Simulation summary

Q: What does DFT (r2SCAN) give for C at a vacancy of Cu near Cu on Al's site in Al1 Cu3 in Pmmn (cell chosen so that a < b) (remark: another form has nearly the same energy)?
A: The distance of the C defect from the nearest ideal Cu lattice position is 1.65 Å.